DFT results

crystal	space group	theory	result
ScRu2Ga2	#127	r2SCAN	permittivity at 633 nm (ε1) -1.3; permittivity at 633 nm (ε2) 25
Bi2ZnMnO6	#146	r2SCAN+U	volume 12.1 Å³ per atom
Sr10CuFe4O20	#87	r2SCAN+U	states at the Fermi level per eV per atom of its element (Sr 4d) 0.005; states at the Fermi level per eV per atom of its element (Cu 3d) 0.18; states at the Fermi level per eV per atom of its element (Fe 3d) 0.11; states at the Fermi level per eV per atom of its element (O 2p) 0.073
Ti2TaRh	#123	r2SCAN	calculated band gap with spin-orbit coupling 0.00 eV